Computed values

We ran harmonic transition-state theory on rev-vdW-DF2 on Rh(cod)* + O* → Rh(cyclo[CH2CH2CHCHCH2CHCHCH])* + OH* on Rh(100) (cod: 1,5-cyclooctadiene) (remark: this method missed its lab check on barriers) and found that its 200 °C forward rate constant per site at unit coverages, log10(k/s⁻¹) is 2.6, its 300 °C forward rate constant per site at unit coverages, log10(k/s⁻¹) is 4.3, its 400 °C forward rate constant per site at unit coverages, log10(k/s⁻¹) is 5.6 and its log10 of the reverse rate constant in s⁻¹ at 300 °C, per site at unit coverages is 4.6.